SevenNet-l3i5 (machine-learned potential) run on Hf3Zr2O4N (R3m) finished: elastic tensor component C44 = 64.23 GPa, Poisson's ratio (Voigt–Reuss–Hill average) = 0.411, polycrystalline P-wave velocity = 5.580 km s⁻¹, v_t (polycrystal) = 2.170 km s⁻¹, Debye temperature from elastic wave velocities = 317.5 K
PET-MAD-S 1.6 (machine-learned potential) run on ThGeSe (I4/mmm) finished: elastic tensor component C44 = 61.11 GPa, Poisson's ratio (Voigt–Reuss–Hill average) = 0.248, polycrystalline P-wave velocity = 4.324 km s⁻¹, v_t (polycrystal) = 2.504 km s⁻¹, Debye temperature from elastic wave velocities = 285.8 K
DFT (r2SCAN) run on GaRu2Al (Fm-3m) finished: elastic tensor component C44 = 134.2 GPa, Poisson's ratio (Voigt–Reuss–Hill average) = 0.285, polycrystalline P-wave velocity = 6.359 km s⁻¹, v_t (polycrystal) = 3.486 km s⁻¹, Debye temperature from elastic wave velocities = 487.7 K
Stillinger-Weber (force field) run on ordered Hg0.5Zn0.5S (P3m1) finished: elastic tensor component C44 = 22.89 GPa
rigid-ion Morse (force field) run on ZnSnO3 (R32) finished: elastic tensor component C44 = 74.63 GPa, Poisson's ratio (Voigt–Reuss–Hill average) = 0.296, polycrystalline P-wave velocity = 6.143 km s⁻¹, v_t (polycrystal) = 3.308 km s⁻¹, Debye temperature from elastic wave velocities = 492.2 K
SevenNet-0 (machine-learned potential) run on ordered Sc0.75Ga0.25N (P4/mmm), on the lattice of Sc3InN4 finished: elastic tensor component C44 = 120.9 GPa, Poisson's ratio (Voigt–Reuss–Hill average) = 0.243, polycrystalline P-wave velocity = 8.046 km s⁻¹, v_t (polycrystal) = 4.685 km s⁻¹, Debye temperature from elastic wave velocities = 679.2 K
CHGNet 0.3.0 (machine-learned potential) run on Ba2MgCrO6 (P4/mmm) finished: elastic tensor component C44 = 45.37 GPa, Poisson's ratio (Voigt–Reuss–Hill average) = 0.304, polycrystalline P-wave velocity = 5.170 km s⁻¹, v_t (polycrystal) = 2.743 km s⁻¹, Debye temperature from elastic wave velocities = 382.8 K
PET-MAD-S 1.6 (machine-learned potential) run on MgGa2GeN4 (I-4) finished: elastic tensor component C44 = 148.5 GPa